| crystal | system | method | remark | (+1/0) charge transition level above the VBM of 4H-SiC [eV] | (0/-1) charge transition level above the VBM of 4H-SiC [eV] |
|---|---|---|---|---|---|
| regular C-C bond with added N near the interface of SiO<sub>2</sub> on the polar faces of 4H-SiC (model 4) | at a depth of 1.1 Å in 4H-SiC, measured from interface 1 between its Si face (0001) and SiO<sub>2</sub> | DFT (r2SCAN) | one site in one model; the passivant doesn't stay bonded at the defect; the defect moves or rebonds away from this site; includes a wider rearrangement of the stack; the same calculation in HSE06 missed its lab check | 1.12 | 2.33 |